Computed values

Within r2SCAN ΔSCF on r2SCAN+rVV10 geometries, a surface Ge atom (bonded to 3 Ge, and to Br of the adsorbate; 0.5 Å below the adsorbate-free surface's top heavy atom; one of 2 alike) beside reacted Br2 (split into 2 × Br (on Ge)) on Ge(100)-p(2×2) (clean, buckled dimers) (coverage 0.78 × 10¹⁴ cm⁻²) (remark: its lab check passed, but had no case like this; a 3p hole stands in for the 3d one; other products may be lower) is found to have a Ge 3d5/2 core-level binding energy (CLBE, from the surface's pre-adsorption vacuum level, aligned to one measured peak) of 34.19 eV, a Ge 3d5/2 CLS relative to the substrate component of 0.39 eV, an initial-state contribution to the Ge 3d5/2 core-level shift relative to the substrate peak of 0.25 eV and a relaxation contribution to the Ge 3d5/2 chemical shift with respect to the substrate peak of 0.14 eV.
Within HSE06 ΔSCF on r2SCAN+rVV10 geometries, a surface Ge atom (bonded to Cl and Si, and to F and N of the adsorbate; 1.2 Å below the adsorbate-free surface's top heavy atom) beside reacted NF3 (split into FN (on Ge and Si), F (on Si) and F (on Ge)) on Si₀.₅Ge₀.₅(100)(2×1) surface with one chlorine atom bonded to each end of every dimer (coverage 0.82 × 10¹⁴ cm⁻²) (remark: one random arrangement of the alloy; a 3p hole stands in for the 3d one; other products may be lower) is found to have a Ge 3d5/2 core-level binding energy (CLBE, from the surface's pre-adsorption vacuum level, aligned to one measured peak) of 36.91 eV and a Ge 3d5/2 CLS relative to the substrate component of 1.80 eV.